## Ca<sub>8</sub>Rh<sub>3</sub>Au<sub>2</sub> (Cmmm)
r2SCAN meta-GGA results
bulk modulus K: 44 GPa